{"compound": "cubic SrHg (110)/cubic CoAl2O4 (110) junction", "method": "r2SCAN+rVV10", "shortest distance across the interface [angstrom]": 2.28, "interfacial dipole shift [eV]": -1.70}
{"compound": "2D heterostructure TiNBr/Bi2Te2S", "method": "r2SCAN+rVV10 with HSE06 band edges", "remark": "unreliable, as it has next to no gap; this method failed a lab check: barrier for holes", "ΔE_v (Bi2Te2S relative to TiNBr) [eV]": 1.214}
{"compound": "Cr (110)/SrHfO3 (001) (orthorhombic perovskite structure) interface", "method": "r2SCAN+rVV10 with HSE06 band edges", "n-SBH [eV]": 1.17}
{"compound": "interface of InP with In0.5625Al0.0625Ga0.375As on a (001) InP substrate", "method": "HSE06 + spin-orbit coupling", "ΔE_c (In0.5625Al0.0625Ga0.375As relative to InP) [eV]": -0.272, "ΔE_v (InP relative to In0.5625Al0.0625Ga0.375As) [eV]": -0.421, "computed E_g(InP) [eV]": 1.384, "computed E_g(In0.5625Al0.0625Ga0.375As) [eV]": 0.691}
{"compound": "tetragonal HfSiS (001)/orthorhombic NbB (010) junction", "method": "r2SCAN+rVV10", "ideal work of separation [J m⁻²]": 2.49, "shortest distance across the interface [angstrom]": 2.36, "V_CPD [eV]": 0.66}
{"compound": "tetragonal BaAu2O4 (110)/trigonal SrSb2O6 (11-20) interface", "method": "r2SCAN+rVV10 with HSE06 band edges", "ΔE_v (BaAu2O4 relative to SrSb2O6) [eV]": 2.02, "ΔE_c (BaAu2O4 relative to SrSb2O6) [eV]": 0.17}
{"compound": "largely disordered MoSr on an Al2O3 substrate, with 4.5 interfacial O atoms per nm²", "method": "r2SCAN", "remark": "a learned potential made the glass; this method failed its lab check", "effective work function (EWF) [eV]": 2.867}
{"compound": "crystalline CrNb on an Al2O3 substrate, with 2 interfacial O atoms per nm²", "method": "r2SCAN", "remark": "a learned potential made the glass; this method failed its lab check", "effective work function (EWF) [eV]": 3.964}
{"compound": "2D heterostructure GeH/BiOBr", "method": "HSE06 with r2SCAN's spin-orbit shift", "computed E_g(BiOBr) [eV]": 3.083, "computed E_g(GeH) [eV]": 1.952}
{"compound": "largely disordered Al3Pt on a HfO2 substrate, with 7 interfacial O atoms per nm²", "method": "r2SCAN", "remark": "a learned potential made the glass; this method failed its lab check", "effective work function (EWF) [eV]": 3.439}
{"compound": "perovskite Ti3AlC (100)/orthorhombic BaCu2Se2 (100) junction", "method": "r2SCAN+rVV10", "shortest distance across the interface [angstrom]": 2.43, "interfacial dipole shift [eV]": -0.77}
{"compound": "HfGa2/c-BN (001) contact", "method": "r2SCAN with HSE06 band edges", "remark": "this method failed its lab check", "n-SBH [eV]": 3.22, "p-SBH [eV]": 2.56}
{"compound": "YCu2/AlAs (001) contact", "method": "r2SCAN", "interfacial energy [J m⁻²]": -0.20}
{"compound": "CuAu (101)/Y2O3 (110) (bixbyite structure) interface", "method": "r2SCAN+rVV10", "interface distance d_int [angstrom]": 2.29}
{"compound": "cubic CdS (110)/tetragonal CdGeAs2 (110) interface", "method": "r2SCAN+rVV10", "remark": "not checked against measurements", "ΔE_v (CdS relative to CdGeAs2) [eV]": -1.20, "ΔE_c (CdS relative to CdGeAs2) [eV]": 0.20}
{"compound": "orthorhombic CuSbS2 (001) with a tetragonal MnIr (110) overlayer", "method": "r2SCAN+rVV10 with HSE06 band edges", "remark": "this method failed a lab check: a barrier's change between two metals on one substrate", "n-SBH [eV]": 0.88, "p-SBH [eV]": 0.76}